1. NbMo7 (#123), (100) facet, outermost layer 4 Mo, subsurface NbMo3: DFT-r2SCAN electron work function 4.52 eV